DFT results

Q: What does r2SCAN+rVV10 give for TiO2 in the rutile structure with Zr occupying 1 of the Ti sites in 8 formula units (epitaxial (101) film fully strained on IrO2, P-1 phase) (remark: not checked against measurements; for one orientation of the dopants)?
A: The share of O in the valence band edge is 0.98 and the share of Ti in the conduction band edge is 0.94.

Q: What does r2SCAN+rVV10 give for anatase TiO2 with 2 Ga for Ti and 1 Mo for Ti in 16 formula units (lowest arrangement found, stress-free, space group P-4m2) (remark: not checked against measurements)?
A: The share of O in the valence band edge is 0.97 and the share of Ti in the conduction band edge is 0.97.

Task: estimate the r2SCAN+rVV10 result for Be-doped rock-salt MgO (1 Be replacing Mg in 16 formula units) (pseudomorphic (001) layer, biaxial strain ε∥ = -2%, sp. gr. Cm) (remark: not checked against measurements).
Answer: share of O in the valence band edge 0.98, share of O in the conduction band edge 0.50, share of Mg in the conduction band edge 0.43 and share of Be in the conduction band edge 0.07

Task: estimate the r2SCAN+rVV10 result for the anatase polymorph of TiO2 with 1 O-site vacancy and substitution of 1 Ti by Mg per 8 formula units (lowest-energy configuration found, relaxed to zero stress, space group Cm) (remark: not checked against measurements; the anatase cell is probably only metastable).
Answer: share of O in the valence band edge 0.95, share of Ti in the valence band edge 0.05 and share of Ti in the conduction band edge 0.96

Task: estimate the r2SCAN+rVV10 result for TiO2 in the rutile structure with Al on 2 of the Ti sites and 1 O site left vacant in 8 formula units (most stable candidate in the search, (101) layer of P1 symmetry locked in plane to the SnO2 lattice) (remark: not checked against measurements).
Answer: share of O in the valence band edge 0.96, share of Ti in the conduction band edge 0.89 and share of O in the conduction band edge 0.09

Q: What does r2SCAN+rVV10 give for SrHfO3 perovskite (biaxially strained (001) film, ε = 0%, Pnma structure) (remark: not checked against measurements)?
A: The share of O in the valence band edge is 0.93, the share of Hf in the conduction band edge is 0.83, the share of Sr in the conduction band edge is 0.11 and the share of O in the conduction band edge is 0.06.

Q: What does r2SCAN+rVV10 give for LaInO3 perovskite (Pnma symmetry, no applied stress) (remark: not checked against measurements)?
A: The share of O in the valence band edge is 0.83, the share of In in the valence band edge is 0.16, the share of In in the conduction band edge is 0.58, the share of O in the conduction band edge is 0.37 and the share of La in the conduction band edge is 0.05.

Task: estimate the r2SCAN+rVV10 result for the Ruddlesden-Popper phase Sr4Ti3O10 ((001) film clamped to the lattice of SrVO3, space group Cmce) (remark: not checked against measurements).
Answer: share of O in the valence band edge 0.97 and share of Ti in the conduction band edge 0.95

Q: What does r2SCAN+rVV10 give for TiO2:Y,Li (rutile, 1 Y_Ti + 1 Li_i in 8 f.u.) (most stable configuration found, fully relaxed cell, P1 symmetry) (remark: not checked against measurements)?
A: The share of O in the valence band edge is 0.97, the share of Ti in the conduction band edge is 0.95 and the share of O in the conduction band edge is 0.05.

Q: What does r2SCAN+rVV10 give for Sr-doped rock-salt MgO (4 Sr replacing Mg in 16 formula units) (SQS, no configurational averaging, zero stress, space group: P1) (remark: not checked against measurements)?
A: The share of O in the valence band edge is 0.85, the share of Sr in the valence band edge is 0.15, the share of Mg in the conduction band edge is 0.41, the share of O in the conduction band edge is 0.40 and the share of Sr in the conduction band edge is 0.19.

Task: estimate the r2SCAN+rVV10 result for TiO2 in the rutile structure with Y on 2 of the Ti sites and 1 O site left vacant in 8 formula units (pseudomorphic (110) film on RuO2, lowest-energy arrangement identified, monoclinic Cm) (remark: not checked against measurements; the rutile cell is partly reconstructed; for one orientation of the dopants).
Answer: share of O in the valence band edge 0.96, share of Ti in the conduction band edge 0.93 and share of O in the conduction band edge 0.07

Q: What does r2SCAN+rVV10 give for perovskite SrTiO3 with 1 Mg and 2 Nb both substituting for Ti per 4 formula units (most stable configuration found, fully relaxed cell, P1 symmetry) (remark: not checked against measurements)?
A: The share of O in the valence band edge is 0.97, the share of Ti in the conduction band edge is 0.53, the share of Nb in the conduction band edge is 0.36 and the share of O in the conduction band edge is 0.09.